Computed values

solid Zr(C11H19O2)4 (C11H19O2 has SMILES CC(C)C(=O)C=C([O-])CC(C)(C)C) (molecular crystal, space group C2/c, 2 formula units per primitive cell, hypothetical packing copied from the Hf analogue) was studied in rev-vdW-DF2 (remark: this method missed its lab check on differences between like compounds; probably too high, as the crystal has no thermal expansion or disorder; a very soft mode may overstate the entropy and pressure), where its ΔS_subl (T = 298 K, P = 1 bar) equals 329 J/(mol K). BNH3F3 (solid) (molecular crystal, space group Pbca, 8 formula units per primitive cell) was studied in rev-vdW-DF2 (remark: this method missed its lab check on differences between like compounds; probably too high, as the crystal has no thermal expansion or disorder), where its ΔS_subl (T = 298 K, P = 1 bar) equals 180 J/(mol K).